{"formula": "Mn7Ru6", "sg": "C2", "xc": "DFT (r2SCAN)", "worst-axis ρ0λ [×10⁻¹⁶ Ω m²]": 55.7}
{"formula": "RbAuS3", "sg": "C2/c", "xc": "r2SCAN+rVV10", "Rb-site Vzz [×10²¹ V/m²]": 2.84, "Rb quadrupolar asymmetry parameter ηQ": 0.20, "Rb quadrupolar coupling constant CQ (absolute value) [MHz]": 9.17, "Rb NQR frequency ν_NQR (highest line) [MHz]": 4.62}